First-principles data

Crystal & Case & Functional & Remark & Result \\
\hline
amorphous In-Zn mixed oxide with a molar In-to-Zn ratio of 2:1 & O atom (of those within 4 Å) whose 1s level changes most at an O vacancy holding one H (charge -1; with two electrons trapped on metals) & LAK ΔSCF on r2SCAN geometries & not checked against measurements; a learned potential made the glass; most sites may ionize in a larger cell; some sites aren't minima in HSE06; most sites include a lasting rearrangement of the glass; most sites are probably less stable than at charge +1 & scatter (1σ) of the core-level O 1s binding-energy shift (over 4 sites) 0.38 eV \\
amorphous phase of In-Ga-Zn-O with 2:1:1 cation stoichiometry & O atom (of those within 4 Å) whose 1s level changes most at an O vacancy holding one H (charge +1) & LAK ΔSCF on r2SCAN geometries & not checked against measurements; a learned potential made the glass; some sites include a lasting rearrangement of the glass & scatter (1σ) of the core-level O 1s binding-energy shift (over 20 sites) 0.37 eV \\
melt-quenched amorphous InGaZnO4 (quench rate 3 K/ps) & hydroxyl's O at an O vacancy holding two H (charge +2) & r2SCAN ΔSCF & a learned potential made the glass; some sites include a lasting rearrangement of the glass & scatter (1σ) of the core-level O 1s binding-energy shift (over 7 sites) 0.49 eV \\
amorphous phase of In-Ga-Zn-O with 1:1:2 cation stoichiometry & hydroxyl's O at an O vacancy holding two H (charge +2) & r2SCAN ΔSCF & a learned potential made the glass; some sites include a lasting rearrangement of the glass & scatter (1σ) of the core-level O 1s binding-energy shift (over 5 sites) 0.30 eV \\
am-In2O3 & O atom (of those within 4 Å) whose 1s level changes most at interstitial H (charge -1) & r2SCAN ΔSCF & not checked against measurements; a learned potential made the glass; some sites include a lasting rearrangement of the glass; most sites probably have a lower form & scatter (1σ) of the core-level O 1s binding-energy shift (over 16 sites) 0.25 eV \\
amorphous In-Ga mixed oxide with a molar In-to-Ga ratio of 1:2 & hydroxyl's O at interstitial H (charge +1) & r2SCAN ΔSCF & a learned potential made the glass; some sites include a lasting rearrangement of the glass & scatter (1σ) of the core-level O 1s binding-energy shift (over 8 sites) 0.33 eV \\
amorphous phase of In-Ga-Zn-O with 4:1:1 cation stoichiometry & O atom (of those within 4 Å) whose 1s level changes most at an O vacancy holding one H (charge +1) & LAK ΔSCF on r2SCAN geometries & not checked against measurements; a learned potential made the glass; some sites include a lasting rearrangement of the glass & scatter (1σ) of the core-level O 1s binding-energy shift (over 12 sites) 0.32 eV \\
amorphous Ga-Zn oxide (Ga:Zn = 1:2) & O atom (of those within 4 Å) whose 1s level changes most at an O vacancy holding one H (charge -1; with two electrons trapped on metals) & HSE06 ΔSCF on r2SCAN geometries & not checked against measurements; a learned potential made the glass; some sites may ionize in a larger cell; some sites include a lasting rearrangement of the glass; most sites are probably less stable than at charge +1 & scatter (1σ) of the core-level O 1s binding-energy shift (over 5 sites) 0.44 eV \\
amorphous In-Ga-Zn oxide (In:Ga:Zn = 1:2:1) & O atom (of those within 4 Å) whose 1s level changes most at an O vacancy holding one H (charge -1; with two electrons trapped on metals) & LAK ΔSCF on r2SCAN geometries & not checked against measurements; a learned potential made the glass; some sites may ionize in a larger cell; some sites aren't minima in HSE06; some sites include a lasting rearrangement of the glass; most sites are probably less stable than at charge +1 & scatter (1σ) of the core-level O 1s binding-energy shift (over 12 sites) 0.39 eV \\
amorphous In-Ga-Zn oxide (In:Ga:Zn = 2:1:3) & hydroxyl's O at interstitial H (charge +1) & HSE06 ΔSCF on r2SCAN geometries & a learned potential made the glass; some sites include a lasting rearrangement of the glass & scatter (1σ) of the core-level O 1s binding-energy shift (over 8 sites) 0.47 eV \\
amorphous In-Ga-Zn oxide (In:Ga:Zn = 2:3:1) & O atom (of those within 4 Å) whose 1s level changes most at interstitial H (charge -1) & LAK ΔSCF on r2SCAN geometries & not checked against measurements; a learned potential made the glass; some sites include a lasting rearrangement of the glass; most sites probably have a lower form & scatter (1σ) of the core-level O 1s binding-energy shift (over 8 sites) 0.46 eV \\
amorphous In-Zn mixed oxide with a molar In-to-Zn ratio of 1:5 & O atom (of those within 4 Å) whose 1s level changes most at an O vacancy holding one H (charge +1) & HSE06 ΔSCF on r2SCAN geometries & not checked against measurements; a learned potential made the glass; some sites include a lasting rearrangement of the glass & scatter (1σ) of the core-level O 1s binding-energy shift (over 6 sites) 0.52 eV \\